## Ru2CoNiAl4 (#123), manganese atom occupying a ruthenium lattice site (Mn(Ru)) (site 1 of 2), substitution level 1/8
GGA-PBEsol results
density of states N(E) averaged over approximately EF ± 0.4 eV: 0.368 states/eV per atom
spin polarization near EF: -21.78 %
net magnetic moment of the simulation cell (spin only): 1.696 μB
largest on-site spin moment: 1.747 μB

## monoclinic V6C5 (C2/m)
PET-MAD-S 1.6 (machine-learned potential) results
min. optical phonon freq. at Γ (imag. as negative): 201.9 cm^-1

## Cu2Ni3Sn2 (#8), (010) surface, film thickness 9.7 Å
HSE06 hybrid DFT results
work function Φ: 4.43 eV

## DyCuOSe (#129), (100) surface, film thickness 3.8 Å
r2SCAN meta-GGA results
remark: not the ground state
magnetic moment per atom: 1.22 μ_B/atom

## PbO2 (#62), aluminum atom occupying a lead lattice site (Al(Pb)), substitution level 1/8
GGA-PBEsol results
substitution energy: -2.71 eV

## MgNi2In (#123), neutral nickel-site vacancy (V(Ni)), 32-atom host supercell, chemical potentials taken from the elemental phases
r²SCAN+rVV10 results
ΔEf: 0.15 eV

## Cs2PdH6 (#225)
r2SCAN meta-GGA results
mean atomic volume: 20.3 A^3/atom

## CdZn5Te6 (#8)
r2SCAN meta-GGA results
E_form: -0.55 eV per atom

## MnSbTe (#14), (001) surface, film thickness 11.8 Å
r2SCAN meta-GGA results
remark: doubtful: it includes the strain energy of another functional's geometry
surface energy: 0.36 J/m^2

## Sn4Ge4SeS3Te4 (#8)
r²SCAN+rVV10 results
mean atomic volume: 26.8 A^3/atom

## SrCuGe (#194), (11-20) surface, film thickness 6.2 Å
r2SCAN meta-GGA results
mean NN distance: 2.613 Å
z_max − z_min of the slab's atomic positions: 4.057 Å
shortest nearest-neighbor distance: 2.303 Å

## Ba3Au4 (#148), neutral gold-site vacancy (V(Au)) (site 3 of 3), supercell of 28 atoms, under gold-rich conditions
r2SCAN meta-GGA results
ΔEf: 1.13 eV

## Mn4Pt2CuAg (#21)
GGA-PBEsol results
remark: not the ground state
mean atomic volume: 14.1 A^3/atom

## LaRhSiN (P4/nmm), (100) surface, 7.9 Å film
rMGGAC results
work function Φ: 3.04 eV

## PbTe2 (#58), (001) surface, film thickness 9.5 Å
r2SCAN meta-GGA results
E_vac − E_CBM: 3.77 eV

## BaCuCrS3 (#11)
PBE0 results
magnetic moment per atom: 0.50 μ_B/atom

## Pd5Ni (#155)
r²SCAN+rVV10 results
density of states N(E) averaged over approximately EF ± 0.2 eV: 1.194 states/eV per atom
spin polarization near EF: -66.82 %
largest on-site spin moment: 1.195 μB

## RbLi2YCl6 (#148), neutral lithium-site vacancy (V(Li)), 40-atom host supercell, chemical potentials taken from the elemental phases
optPBE-vdW results
remark: doubtful: it includes the strain energy of another functional's geometry
ΔEf: 4.96 eV

## NbTi3O8 (#71), neutral titanium-site vacancy (V(Ti)) (site 2 of 2), 36-atom host supercell, chemical potentials taken from the elemental phases
HSE06 hybrid DFT results
remark: doubtful: it includes the strain energy of another functional's geometry
ΔEf: 6.67 eV

## BaRuCoO5 (#15), (010) surface, film thickness 9.3 Å
WC results
remark: doubtful
work function Φ: 3.85 eV

## zinc-blende GaP (F-43m), Pt substituting for Ga, 1 in 27
GGA-PBEsol results
remark: doubtful
net magnetic moment of the simulation cell (spin only): 0.229 μB
largest on-site spin moment: 0.045 μB

## YCo2Ge2 (#129), (100) surface, film thickness 4.0 Å
HSE06 hybrid DFT results
computed Eg: 0.00 eV

## LiNi2IO6 (#146)
HISS results
computed largest energy gap near the Fermi level: 3.102 eV
computed HOMO-LUMO energy gap ΔEHL: 3.102 eV
largest on-site spin moment: 1.740 μB

## rock-salt TaC (#225), cadmium atom occupying a tantalum lattice site (Cd(Ta)), substitution level 1/27
HSE03 results
density of states N(E) averaged over approximately EF ± 0.4 eV: 0.240 states/eV per atom

## ZnCd3SSe2Te (#38)
GGA-PBEsol results
density: 5.537 g/cc
mean NN distance: 2.549 Å
a-axis length: 4.212 Å
lattice parameter b: 8.523 Å
lattice parameter c: 12.03 Å
Cd–neighbour distance averaged over the 4 closest atoms: 2.647 Å

## CaMn2As2 (#164)
DFT-LDA results
largest on-site spin moment: 4.211 μB

## V2Te3 (#12)
PBEsol+DMFT results
maximum long-time d-shell magnetic moment in the paramagnetic phase: 0.511 μB
instantaneous d-shell moment (maximum over sites): 1.989 μB
QP mass enhancement: 1.492

## UO2F2, nanosheet
GGA-PBEsol results
a-axis length: 4.191 Å
vertical height h between the lowest and highest atoms: 3.510 Å

## VNi (P4/nmm)
MEAM (force field) results
Voigt–Reuss–Hill shear modulus: 71.19 GPa
Hill Young's modulus EH: 189.5 GPa
C11: 211.1 GPa
C12: 175.2 GPa
C13: 146.8 GPa
C33: 346.8 GPa

## Zr3MoAl2N2 (P3m1), (11-20) surface, 6.4 Å film
GGA-PBEsol results
surface energy: 1.98 J/m^2

## Pb3SnSe4, (110) thin film, ~12 Å slab cut parallel to the {100} planes of the cubic parent structure
GGA-PBEsol results
E_vac − E_CBM: 3.59 eV

## RhZn2Ga (#123), neutral antisite rhodium on the zinc sublattice (Rh(Zn)), supercell of 32 atoms
GGA-PBEsol results
density of states N(E) averaged over approximately EF ± 0.4 eV: 0.374 states/eV per atom